First-principles data

Calculations on a (110)-oriented slab of MgAuSb (approximately 11 Å thick, indexed in the ordered unit cell, with Zn on the outermost Mg sites) with GGA-PBEsol yield a work function of 4.4 eV.
With HSE, we obtain for a (110)-oriented MnPt2Al surface (P4/mmm) (t_film = 4.0 Å) (remark: not the ground state) a work function of 4.6 eV.